HSE06 (relaxed in HSE06) run on H2_i molecule in a-In-Ga-Zn-O at an In:Ga:Zn atomic ratio of 3:1:2, mean for sites next to voids, Fermi energy at the conduction band edge, with respect to gaseous H2 (remark: a learned potential made the glass; not checked against measurements) finished: E_f(intact H2, q = 0) = 0.24 eV
LAK run on intermetallic Ni2Ga3 (space group No. 164) (remark: not checked against measurements) finished: Sharvin conductance per unit area through the (0001) plane = 0.436 ×10¹⁵ S/m², Sharvin conductance per unit area through the (10-10) plane = 0.581 ×10¹⁵ S/m², Sharvin conductance per unit area through the (11-20) plane = 0.571 ×10¹⁵ S/m², Sharvin conductance per unit area through the (10-11) plane = 0.546 ×10¹⁵ S/m², ballistic conductance per area, mean over all planes = 0.535 ×10¹⁵ S/m²
r2SCAN+rVV10//PBE0-D3(BJ) run on gas-phase reaction Al(CH2CHCH2)Cl2 → AlCl2 + CH2CHCH2 (remark: not checked against measurements) finished: reaction enthalpy at 298 K = 252.0 kJ mol⁻¹
HSE06+rVV10 on r2SCAN+rVV10 geometries run on Cr/1H-MoS2 monolayer with one upper-face S monovacancy (one Cr atom, no substrate), binding site reached from above, in-plane periodic sheet, 80 atoms per cell excluding the adatom finished: highest occupied eigenvalue aligned to the electrostatic vacuum potential on the atom's side = -5.72 eV, lowest unoccupied eigenvalue aligned to the electrostatic vacuum potential on the atom's side = -4.59 eV
r2SCAN+rVV10//rev-vdW-DF2 run on reaction Ru(acac)3(g) + 9/2 H2(g) → Ru(s) + 3 CH3CCH(g) + 3 C2H2(g) + 6 H2O(g), acac: acetylacetonate (remark: this method missed its lab check, putting depositions too far uphill) finished: electronic reaction energy ΔE_r = 11.74 eV, reaction free energy at 200 °C with each gas at 1 bar = 6.00 eV, reaction free energy at 300 °C with each gas at 1 bar = 4.81 eV, reaction free energy at 400 °C with each gas at 1 bar = 3.63 eV
transition-state theory with Eckart tunneling on ωB97M-V//ωB97X-D3(BJ) run on reaction HfF4(g) + SiH2Cl2(g) → Hf(SiHCl2)F3(g) + HF(g) (remark: not checked against measurements) finished: base-10 logarithm of the high-pressure-limit probability of reaction per collision at 100 °C = -32.5, base-10 logarithm of the high-pressure-limit probability of reaction per collision at 200 °C = -26.6, base-10 logarithm of the high-pressure-limit probability of reaction per collision at 300 °C = -22.7, base-10 logarithm of the high-pressure-limit probability of reaction per collision at 400 °C = -20.0
r2SCAN+rVV10 run on a 5-atom Au cluster on Si(111), with one CH3 on each top Si atom, lowest heaped or upright form (remark: the program warned about an electronic state) finished: shortest Au-Au distance in the cluster = 2.60 angstrom, shortest bond length to surface H = 2.42 angstrom, Bader charge transfer from the cluster to the support (positive when the cluster loses electrons) = -0.08 e, total Hirshfeld spin moment of the cluster = 0.8 μ_B, cluster–substrate binding energy excluding the relaxation of the detached cluster (positive = bound) = 0.83 eV
rev-vdW-DF2 run on an adlayer of SiCl on Rh(211), 1.07 nm² cell finished: Φ(θ = 5.6 nm⁻²) = 5.56 eV, average QTAIM (Bader) charge per adsorbate at 5.6 nm⁻² = 0.63 e, Φ(θ = 7.5 nm⁻²) = 5.48 eV, average QTAIM (Bader) charge per adsorbate at 7.5 nm⁻² = 0.66 e, Φ(θ = 9.4 nm⁻²) = 5.34 eV, average QTAIM (Bader) charge per adsorbate at 9.4 nm⁻² = 0.67 e